{"formula": "NiCo2Se4", "sg": "Fd-3m", "case": "-3% biaxial strain in the (001) plane", "xc": "RPBE", "DOS within ~0.4 eV of E_F [states/eV per atom]": 0.479}